1. nickeline (NiAs) (space group P63/mmc), neutral As-on-Ni antisite, 32-atom cell: r²SCAN average outward relaxation of the first-neighbor shell around the defect 0.106 Å, maximum change in position of a host atom 0.140 Å
2. MgCu2In (space group Fm-3m): HSE06 density of states within about 0.2 eV of the Fermi energy 0.175 states/eV per atom, Fermi velocity averaged over the Fermi surface 15.10 10⁵ m/s
3. φ-AgIn₂ (space group I4/mcm), cobalt-for-silver substitution, substitution level 1/8: r²SCAN (remark: doubtful: the k-mesh, or the interpolation on it, may be too coarse) density of states within about 0.4 eV of the Fermi energy 0.404 states/eV per atom
4. NbW2Mo (space group Fm-3m), (110) surface, 9.0 Å film: SOGGA workfunction 4.6 eV
5. CaLa₂ZrO₆(10-10) slab (space group R-3), thickness t = 6.9 Å: r²SCAN E_surf 1.1 J/m^2
6. Mg₃N₂(10-10) slab (space group P6₃/mmc), thickness t = 9.0 Å: LDA ionisation energy 3.7 eV
7. Cs₂MgSn (space group Cmcm): vdW-DF heat of formation -0.4 eV per atom
8. Sc₂Ru₃Al (space group Cmmm): LDA (remark: doubtful: it includes the strain energy of another functional's geometry) heat of formation -0.6 eV per atom
9. Nb2Mo7W5 (space group Pm): PET-MAD-S 1.6 (machine-learned potential) average volume per atom 16 Å^3/atom
10. TiSiSb, film with its surfaces parallel to the (100) planes, slab thickness of about 9 Å, indexed in the ordered cell, Ti atoms nearest the surface replaced with Zr: HSE06 workfunction 3.9 eV
11. Cs₂PbCl₆(10-10) slab (space group P-3m1), thickness t = 6.3 Å: GGA-PBEsol theoretical band gap E_g 1.6 eV
12. CaLa₂Te₃ (space group P-3m1): HSE06 (remark: doubtful: it includes the strain energy of another functional's geometry) heat of formation -1.8 eV per atom
13. Hf₄CrN₃ (space group P6₃/mmc), carbon-for-nitrogen substitution (site 2 of 2), C doping level: 5.56%: PBEsol+DMFT long-time d-shell moment in the paramagnet (maximum over sites) 3.165 μ_B, largest instantaneous d-shell moment m_inst 3.544 μ_B
14. BaPd₂Al₉ (space group P6/mmm), nickel-for-palladium substitution, substitution level 1/4: BLYP (remark: doubtful: it includes the strain energy of another functional's geometry) substitution energy 0.1 eV
15. ZnGa₂Se₄ (space group Fd-3m): LDA theoretical band gap E_g 0.4 eV; vs experiment: ZnGa2Se4 (phase not stated): band gap = 2.2 eV (298 K, approximate value)
16. LiCuAl₂Se₄ (space group I-4), zinc-for-lithium substitution, substitution level 1/8: PET-OMAD-S (machine-learned potential) substitution energy 1.4 eV
17. Ta₂Te₃ (space group P2₁/m), nanosheet, layer count 2: rVV10 density of states within about 0.2 eV of the Fermi energy 0.355 states/eV per atom
18. LuTaO4 (space group P2/c), P substituting for O (4-fold site), 1 in 16: HSE06 cell length a 5.044 Å, lattice parameter b 5.969 Å, c 5.402 Å, mean nearest-neighbor distance d_NN of the dopant site 2.456 Å, relative change in volume per atom 8.253 %
19. TaIrSi (space group F-43m), ruthenium-for-iridium substitution, substitution level 1/16: r²SCAN+SOC substitution energy 1.6 eV
20. Ba₄Au₃Al (space group Pmm2), neutral aluminum antisite on the gold site (site 2 of 3), 32-atom cell, μ_i = μ_i(pure element): HSE06 (remark: doubtful: it includes the strain energy of another functional's geometry) ΔE_f 1.2 eV
21. Cr2RhN (space group R3m): GGA-PBEsol heat of formation -0.4 eV per atom
22. ScHf₂Rh₄Zn (space group R-3m), mercury-for-zinc substitution, substitution level 1/4: GGA-PBEsol density of states within about 0.4 eV of the Fermi energy 0.556 states/eV per atom
23. bcc Ta, yttrium on a lattice site, substitution level 1/32: HSE06 density of states within about 0.4 eV of the Fermi energy 1.073 states/eV per atom
24. CoCu₂(001) slab (space group I4/mmm), thickness t = 5.5 Å: GGA-PBEsol workfunction 4.8 eV
25. In₈Ge₂Sb₄SeS (space group Amm2): HSE06 theoretical band gap E_g 0.2 eV
26. Mn₂CoZn(110) slab (space group F-43m), thickness t = 4.0 Å: PBEsol+SOC workfunction 4.2 eV
27. MgIrRhAl (space group F-43m), (110) surface, 10.7 Å film: HSE12s workfunction 4.4 eV
28. K₃ZnH₅ (space group I4/mcm): PBEsol+D3 heat of formation -0.4 eV per atom
29. MgNi6Ge6 (space group P6/mmm): LDA (remark: doubtful: it includes the strain energy of another functional's geometry) heat of formation -0.2 eV per atom
30. LiSrBi (space group Pnma), (100) surface, 8.1 Å film: HSE06 avg. NN distance r_NN 2.948 Å, separation of the film's two opposite outermost atomic planes 9.915 Å, smallest interatomic separation 2.733 Å
31. Zr3Ti3NbN7 (space group R3m): BEEF-vdW (remark: doubtful: it includes the strain energy of another functional's geometry) heat of formation -1.5 eV per atom
32. Hf₃Zr₉O₄ (space group R32), phosphorus-for-oxygen substitution (next to 3 Hf and 3 Zr), substitution level 1/8: r²SCAN cell length a 5.664 Å, c 31.63 Å, average nearest-neighbor distance at the 6-coordinate dopant site 2.474 Å, relative change in volume per atom 3.095 %